First-principles data

We ran B3LYP-D4/C-PCM on the second saddle point on the path by which F⁻ cleaves the Sc–O bond of the Sc₂O₃ model compound ScF₂(H₂O)-OSc(OH)₂(H₂O) in water (3 further explicit waters, etchant at 1 mol/L, a path on which the metal first binds the new group; at this point: 2 H transfers) and found that its scandium–oxygen separation along the bond to the leaving group is 2.265 angstrom and its imaginary frequency magnitude is 1204 cm^-1.
When an intermediate of the gas-phase ligand exchange Sc(acac)3 + BH3 → ScH(acac)2 + BH2OC(CH3)(CHC(CH3)(O)) (singlet, with both the old and the new bonds; acac: acetylacetonate) is calculated with ωB97X-D3(BJ), the r(Sc–O) of the scissile bond is 2.15 angstrom, the Mayer bond order for the scandium–oxygen bond that undergoes cleavage in the reaction is 0.62, the r(B–H) of the scissile bond is 1.23 angstrom, the Mayer bond order for the boron–hydrogen bond that undergoes cleavage in the reaction is 0.78, the Sc–H distance (bond formed in the reaction) is 2.22 angstrom and the MBO(Sc–H) for the bond formed during the reaction is 0.22.